Computed values

At the DFT (r2SCAN) level, U2Fe2C3 [C2/m] shows a ρ of 11.76 g/cm3, an energy above the lowest-energy combination of other phases of 74 meV atom⁻¹, a cohesion energy of 6.27 eV per atom and an electronic DOS g(EF) of 0.24 per eV per atom.